Q: What does HSE06 on r²SCAN geometries give for a Zn atom (bonded to 4 O; 2.27 Å from the defect) at interstitial H (charge -1; as a hydroxyl; nearest metals Zn at 2.3 Å, Zn at 2.3 Å, Zn at 2.5 Å, Zn at 2.5 Å and In at 2.6 Å) in amorphous In-Zn oxide (In:Zn = 1:5) (remark: such values missed their lab check; a learned potential made the glass; it may ionize in a larger cell; metals trap two of the electrons, and in HSE06 such forms are almost never as stable as charge +1)?
A: The ⁶⁷Zn quadrupole coupling constant (C_Q) is -6.3 MHz.